First-principles data

Mg2RuH6 in Fm-3m; LDA (remark: doubtful); directionally averaged hole effective mass (harmonic mean) 8.485 m0
C$_{10}$H$_{22}$Cl$_4$Se$_2$Sn in No. 15, at 2 GPa; r2SCAN+D3(BJ) (remark: doubtful); directionally averaged hole effective mass (harmonic mean) 4.745 m0
C$_9$H$_6$FNO$_3$Se in No. 2; HSE06+D3 (remark: doubtful); directionally averaged hole effective mass (harmonic mean) 3.402 m0
Sn$_3$NO$_4$F$_3$ in No. 146; r²SCAN (remark: doubtful); directionally averaged hole effective mass (harmonic mean) 3.434 m0
Li$_3$VTe$_4$ in No. 215; TASK; directionally averaged hole effective mass (harmonic mean) 1.227 m0
Si6H16O4P2 in P-1; rVV10 (remark: doubtful); directionally averaged hole effective mass (harmonic mean) 1.921 m0
Ga$_4$Al$_3$As$_7$ in No. 146; vdW-DF-C09 (remark: doubtful: the result may owe much to the strain of another method's geometry); directionally averaged hole effective mass (harmonic mean) 0.151 m0
Cd$_2$SnSe$_3$S in No. 8, +1.2% strain applied along the [001] axis; GGA-PBEsol; directionally averaged hole effective mass (harmonic mean) 0.291 m0; energy difference ΔE with respect to the unstrained lattice 0.407 meV per atom; uniaxial stress σ (positive in tension) 0.456 GPa